At the HSE06 on r2SCAN geometries level, an O atom (neighbours Ga at 1.93 Å (which has 4 O), In at 2.16 Å (5 O), In at 2.17 Å (6 O), In at 2.34 Å (6 O); 2.5 Å from the defect) at an O vacancy (charge 0; the missing O was bonded to 3 In and 1 Ga; nearest metals In at 1.8 Å, In at 2.0 Å, In at 2.2 Å, Ga at 2.4 Å and Ga at 3.3 Å) in glassy InGaZnO4 (remark: such values missed their lab check; a learned potential made the glass; the sign means little, as η is near 1) shows a ¹⁷O NMR quadrupolar coupling parameter C_Q of 3.19 MHz and a quadrupolar asymmetry parameter η_Q of 1.